[PBEsol] Hf₂Pt₃Ru₃ (Pmmm): electronic DOS in a window of about ±0.2 eV centered on the Fermi energy = 0.907 states/eV per atom
[r²SCAN] Hf4AuCuC2 (P-6m2): electronic DOS in a window of about ±0.2 eV centered on the Fermi energy = 0.664 states/eV per atom
[AM05] MnLa₂C₂ (I4/mmm): electronic DOS in a window of about ±0.2 eV centered on the Fermi energy = 0.714 states/eV per atom, spin polarization ratio near the Fermi energy = -26.64 %, largest local spin magnetic moment μ_spin = 1.438 Bohr magnetons
[LDA] indium monoarsenide (P6₃/mmc): electronic DOS in a window of about ±0.2 eV centered on the Fermi energy = 0.374 states/eV per atom, ⟨v_F⟩ = 7.949 10⁵ m/s